Calculated properties

* OsAl (Pm-3m), freestanding (110) thin film (t = 0.85 nm), number of atomic layers: 4, T: 300 K, transport axis: [1-10]: RPBE on rescaled r2SCAN geometries (remark: not checked against measurements) ballistic Landauer conductance per unit width at μ − E<sub>F</sub> = -0.2 eV 10.7 G₀/nm, ballistic Landauer conductance per unit width at μ − E<sub>F</sub> = -0.1 eV 10.9 G₀/nm, ballistic Landauer conductance per unit width at μ − E<sub>F</sub> = +0.1 eV 10.5 G₀/nm, ballistic Landauer conductance per unit width at μ − E<sub>F</sub> = +0.2 eV 9.52 G₀/nm